Simulation summary

Within Boltzmann equation in r2SCAN, CoMn2O4 [I41/amd] is found to have a share of the lattice thermal conductivity that is tunnelling between modes at 300 K by the Boltzmann equation in r2SCAN of 3.16 % and a mean width of the phonons, as a share of their frequency, at 300 K by the Boltzmann equation in r2SCAN of 1.51 %. Mg2HgCdS4 [I-42m] was studied in Boltzmann equation in r2SCAN+rVV10, where its share of the lattice thermal conductivity that is tunnelling between modes at 300 K by the Boltzmann equation in r2SCAN equals 4.52 %, its ratio of the best direction's lattice thermal conductivity to the worst's at 300 K by the Boltzmann equation in r2SCAN equals 2.14, its lattice thermal conductivity in its worst direction at 300 K by the Boltzmann equation in r2SCAN equals 1.96 W/(m K), its mean width of the phonons, as a share of their frequency, at 300 K by the Boltzmann equation in r2SCAN equals 2.29 % and its mean lattice thermal conductivity in r2SCAN with dispersion forces at 300 K equals 3.4 W/(m K). GaCeSbO$_6$ [P312] was studied in Boltzmann equation in r2SCAN, where its share of the lattice thermal conductivity that is tunnelling between modes at 300 K by the Boltzmann equation in r2SCAN equals 2.58 %, its ratio of the best direction's lattice thermal conductivity to the worst's at 300 K by the Boltzmann equation in r2SCAN equals 1.10, its lattice thermal conductivity in its worst direction at 300 K by the Boltzmann equation in r2SCAN equals 9.58 W/(m K), its mean width of the phonons, as a share of their frequency, at 300 K by the Boltzmann equation in r2SCAN equals 1.52 %, its mean lattice thermal conductivity at 300 K by the Boltzmann equation in r2SCAN equals 10.23 W/(m K) and its mean lattice thermal conductivity in r2SCAN at 300 K in grains of 20 nm equals 3.87 W/(m K). Within Boltzmann equation in r2SCAN, Ga$_{12}$BaO$_{19}$ [P6$_3$mc] is found to have a share of the lattice thermal conductivity that is tunnelling between modes at 300 K by the Boltzmann equation in r2SCAN of 19.23 % and a mean width of the phonons, as a share of their frequency, at 300 K by the Boltzmann equation in r2SCAN of 2.25 %.